Task: estimate the RPBE at r2SCAN's lattice result for the V(Si)-C(Si) complex in alpha-quartz SiO2 (charge 0, C1 symmetry, local vibrational mode: the 2nd highest of 5, in a phonon gap) (remark: its lab check passed, but had no case like this; may depend on the cell's size and k-points).
Answer: harmonic vibrational frequency 931 cm^-1

Q: What does r2SCAN give for the V(N)-C(Si) complex in beta-Si3N4 (charge +3, Cs symmetry, local vibrational mode: the highest of 2, mainly a stretch of N-C)?
A: The harmonic vibrational frequency is 1289 cm^-1, the ω_harm (¹²C → ¹³C at the defect's C) is 1258 cm^-1 and the harmonic wavenumber after ¹⁴N → ¹⁵N isotope substitution at an N site 1.38 Å from the defect C atom is 1280 cm^-1.

Task: estimate the r2SCAN result for the N(i)-C(i) complex in 4H-SiC (P6_3mc) (4H polytype, charge +1, Cs symmetry, local vibrational mode: the 2nd highest of 5).
Answer: harmonic vibrational frequency 1403 cm^-1, ω_harm (¹²C → ¹³C at the defect's C) 1379 cm^-1 and ω_harm (¹²C → ¹³C at one C 1.34 Å from defect C) 1383 cm^-1

Q: What does PBEsol at r2SCAN's lattice give for the H(i)-B(C) complex in cubic diamond (C) (charge 0, C1 but nearly Cs symmetry, local vibrational mode: the highest of 3, an asymmetric C-H-B stretch)?
A: The harmonic vibrational frequency is 2580 cm^-1.

Task: estimate the PBEsol result for the band of the Si-Si stretch of SiH3 bonded to Si (mixed with the motion of the slab's own bonds; 2 modes per cell) at the reacting site after the step Si2H6(g) → SiH3* + SiH3* (at an adatom and the nearest rest atom (bare Si and bare Si)) on clean Si(111)-2×2 with adatoms (in-plane cell area of 1.5 nm²) (remark: the product may have lower forms; less sure, as it couples to atoms that were held).
Answer: intensity-weighted mean harmonic frequency 467 cm^-1

Task: estimate the r2SCAN result for the H(i)-C(O) complex in monoclinic Hf1 O4 Zr1 (Pc) (polar orthorhombic phase, Hf and Zr in alternate (001) planes, charge +1, at a 3-fold site of O, C1 symmetry, local vibrational mode: the 3rd highest of 4, a bend or wag of H across its bond to C) (remark: the structure may be metastable in r2SCAN).
Answer: harmonic vibrational frequency 872 cm^-1 and ω_harm (¹²C → ¹³C at the defect's C) 860 cm^-1

Task: estimate the r2SCAN+rVV10 result for the band of the antisymmetric Si-H stretch of SiH2 bonded to Ge and Si (one mode per cell) at the reacting site after the step Si2H6(g) → Si2H5* + H* (at neighbouring atoms of two dimers in one row (bare Ge and bare Ge)) on clean Ge(001)-(2×1) surface (in-plane cell area of 2.6 nm²) (remark: the product may have lower forms).
Answer: harmonic frequency 2207 cm^-1, ν_anh (Morse estimate) 2129 cm^-1 and harmonic wavenumber with deuterium substituted for hydrogen 1594 cm^-1

Task: estimate the PBEsol result for the band of the bend of OH bonded to two Al (the 3rd highest in wavenumber of 3 such; one mode per cell) at the reacting site before the step O-H* + HfCl4 → O-HfCl3* + HCl on hydroxylated (0001) surface of α-Al2O3 at a bridging OH coverage of 15.3 nm⁻² (in-plane cell area of 1.4 nm²) (remark: such values missed their lab check in r2SCAN+rVV10; less sure, as it couples to atoms that were held).
Answer: harmonic frequency 736 cm^-1